Simulation summary

Q: What does r2SCAN meta-GGA give for Fe2NiIr3 (space group Cmmm)?
A: The mean atomic volume is 13 Å3/atom.

Task: estimate the r2SCAN meta-GGA result for Pt3Ag5 (space group C2/m).
Answer: partial DOS of Pt 5d states at E_F per eV and Pt atom 1.05 and partial DOS of Ag 4d states at E_F per eV and Ag atom 0.050